Compound, Symmetry, Case, Method, Remark, Result
amorphous InZnO_x (In/Zn = 5/1), -, "Zn atom (neighbours O at 2.01, 2.04, 2.07, 2.15 and 2.27 Å; nearest metal Zn at 2.68 Å), defect-free, melt-quenched sample 3", HSE06 ΔSCF on r²SCAN geometries, not checked against measurements; a learned potential made the glass, zinc 2p core-level binding energy minus its mean value in the film without defects 0.17 eV
adsorbed SiH₂I₂ on rutile TiO₂(110) after chlorination to 2.6 terminal plus 2.6 bridging Cl per nm², -, "coverage 0.87 × 10¹⁴ cm⁻², molecular state", r²SCAN+rVV10, -, "Q_Bader(adsorbate), net 0.11 e; vacuum level shift ΔE_vac due to adsorption -0.37 eV"
diamond cubic Si, Fd-3m, "interstitial Co, charge +1, 2 unpaired electrons, no free-carrier scattering, 1e20 defects/cm³", PBEsol (partly with r²SCAN force constants) + T-matrix and Boltzmann transport, the same calculation in r2SCAN missed its lab check on dopants that give free carriers; leaves out scattering by the defect's spin or reorientation; sensitive to a small gap between the defect's levels, κ_lat at 300 K with defect-induced IFC changes alone (defect mass set to zero) 109 W m⁻¹ K⁻¹
ruthenium (Ru), "P6₃/mmc, hexagonal", "cleavage through a sheet of Hf on Ru sites in the (0001) plane, Γ_Hf = 3.95 nm⁻² (1 per 4 primitive 2D cells), cell charge q = 0, cleaved between atomic planes spaced by 2.13 Å", RPBE on rescaled r²SCAN geometries, the same calculation in r2SCAN missed its lab check, "segregation energy per Hf atom from the bulk to the relaxed fracture surface (negative for an embrittler) -0.65 eV; change in relaxed work of separation ΔW_sep/W_sep,0 relative to the pure crystal -8.2 %"